Within rVV10, Sr2CaI6 (space group C2/m) is found to have a volume of 43.4 Å³ per atom.